Computed values

intermetallic Cu6ZnSn [Cmcm, orthorhombic] / r2SCAN meta-GGA / magnetization M: 0.00 μB per atom
PbCrO4 [P21/c], light: 405, lifetime: 1, gap: G0W0, bands: semilocal / AMSET (on r²SCAN's bands) / electron mobility μ_n in the solar cell: 5.7 cm²/Vs / hole drift mobility in the PV cell: 5.0 cm²/Vs
aluminum ruthenium oxide (Al2RuO6) [Pbcn, orthorhombic] / r2SCAN meta-GGA / magnetization M: 0.22 μB per atom
strontium silver niobium oxide (SrAgNbO4) [P-6c2, hexagonal] / r2SCAN meta-GGA / formation enthalpy: -2.43 eV atom⁻¹
scandium zirconium nitride (Sc3ZrN) [P63/mmc, hexagonal] / r2SCAN meta-GGA / atomic volume: 19.4 Å³/atom
Ba6LiNb8O30Ru2 [Amm2, orthorhombic] / r2SCAN meta-GGA / formation enthalpy: -2.86 eV atom⁻¹
manganese gallium silicide (MnGaSi) [Pnma, orthorhombic] / HSE06 hybrid DFT / calculated minimum direct band gap: 1.96 eV / calculated energy gap including spin-orbit interaction: 1.77 eV
Ba8Ta9O27 [P4/mmm], (110) surface / r2SCAN meta-GGA / work function φ: 2.78 eV
iron scandium tantalum oxide (FeScTaO5) [P21/c, monoclinic] / r²SCAN+U / D_calc: 6.64 g/cm3 / energy relative to competing phases: 42 meV per atom
Fr2HgO2 [I4/mmm] / r2SCAN meta-GGA / D_calc: 7.46 g/cm3
Mn11N20Si9 [I-4, tetragonal] / r2SCAN meta-GGA / magnetization M: 0.07 μB per atom
Mn2HfSe4 [C2/m] / r²SCAN+rVV10 / D_calc: 6.54 g/cm3 / energy relative to competing phases: 63 meV per atom / atomization energy per atom: 4.62 eV atom⁻¹